Computed values

Task: estimate the WC result for Ni2Sn [P63/mmc].
Answer: density of states within about 0.2 eV of the Fermi energy 0.614 states/eV per atom

Task: estimate the DFT (PBE) result for Hf6CoBi2 [P-62m] (+3% biaxial strain in the (0001) plane, other dimensions held).
Answer: density of states within about 0.2 eV of the Fermi energy 0.682 states/eV per atom, energy relative to the unstrained structure 30.19 meV atom⁻¹ and average of the two in-plane principal stresses (tension taken as positive) 6.971 GPa

Q: What does PBE+D3(BJ) give for NbWS3Te [P3m1]?
A: The density of states within about 0.2 eV of the Fermi energy is 0.693 states/eV per atom.

Q: What does PBE+D3(BJ) give for WZrS4 [P-6m2] (on the lattice of WMoS4) (remark: doubtful)?
A: The density of states within about 0.2 eV of the Fermi energy is 0.188 states/eV per atom.

Q: What does DFT (PBEsol) give for a two-dimensional (2D) nanosheet of NbWSe4 (in-plane strain: +1.5%, biaxial)?
A: The density of states within about 0.2 eV of the Fermi energy is 0.542 states/eV per atom, the energy relative to the unstrained structure is 5.045 meV atom⁻¹ and the mean in-plane stress (σxx + σyy)/2 (negative in compression) is 1.832 N/m.

Q: What does DFT (PBEsol) give for CsCl-type RuSi (under +2.4% shear between [001] and [110]) (remark: doubtful)?
A: The density of states within about 0.2 eV of the Fermi energy is 0.118 states/eV per atom.

Task: estimate the PBE+D3(BJ) result for MoBr3 [P63/mcm] (+1.6% biaxial (10-10) strain at constant perpendicular cell length).
Answer: density of states within about 0.2 eV of the Fermi energy 0.137 states/eV per atom, spin polarization near EF 26.98 %, highest spin moment of any atom 1.770 μB, energy relative to the unstrained structure 2.318 meV atom⁻¹ and average of the two in-plane principal stresses (tension taken as positive) 0.915 GPa

Q: What does DFT (LDA) give for CoNi3GeSi3 [Pm] (+2% isotropic strain within the (010) plane)?
A: The density of states within about 0.2 eV of the Fermi energy is 0.288 states/eV per atom, the energy relative to the unstrained structure is 3.094 meV atom⁻¹ and the average of the two in-plane principal stresses (tension taken as positive) is 1.993 GPa.

Q: What does LDA (VWN) give for FeCo2Pt [Pmm2] (+1.6% uniaxial strain along [010])?
A: The density of states within about 0.2 eV of the Fermi energy is 0.988 states/eV per atom, the spin polarization near EF is -48.87 % and the highest spin moment of any atom is 2.685 μB.

Task: estimate the DFT (LDA) result for TiTaMoSi6 [P2].
Answer: density of states within about 0.2 eV of the Fermi energy 0.332 states/eV per atom

Q: What does PBE+SOC give for L12 AgAu3 [Pm-3m]?
A: The density of states within about 0.2 eV of the Fermi energy is 0.280 states/eV per atom and the mean magnitude of the group velocity on the Fermi surface is 9.332 10⁵ m/s.

Task: estimate the SCAN result for Zr3NbN4 [Pm-3m].
Answer: density of states within about 0.2 eV of the Fermi energy 0.391 states/eV per atom

Task: estimate the DFT (PBE) result for NiCuAl2 [P3m1].
Answer: density of states within about 0.2 eV of the Fermi energy 0.450 states/eV per atom and mean magnitude of the group velocity on the Fermi surface 5.362 10⁵ m/s

Task: estimate the DFT (LDA) result for TaSSe [P63mc] (at 1 GPa).
Answer: density of states within about 0.2 eV of the Fermi energy 0.828 states/eV per atom

Task: estimate the revTPSS result for BaCuGaH6 [F-43m] (same cell size and shape as BaCuAlH6).
Answer: density of states within about 0.2 eV of the Fermi energy 0.115 states/eV per atom

Q: What does DFT (PBE) give for Ag4InBi [P-6m2] (at a pressure of 8 GPa)?
A: The density of states within about 0.2 eV of the Fermi energy is 0.296 states/eV per atom.